At the HSE06 level, the (H_i–H_i) defect complex in monoclinic HfO2 (space group P2_1/c) (N↑ − N↓ equivalent to 1 μB at q = +1 and 0 μB at q = 0, higher-lying local minimum at q = 0) (remark: one charge is never the lowest (negative U); a lower electronic state was found; such values missed their lab check) shows a relaxation energy in charge state +1, from the equilibrium geometry of charge state 0 of 0.75 eV, a HR factor, q = +1, starting at the q = 0 geometry of 21, a ħΩ (charge +1, +1/0 configuration coordinate) of 27 meV, a relaxation energy in charge state 0, from the equilibrium geometry of charge state +1 of 0.51 eV, a HR factor, q = 0, starting at the q = +1 geometry of 12 and a ħΩ (charge 0, +1/0 configuration coordinate) of 26 meV.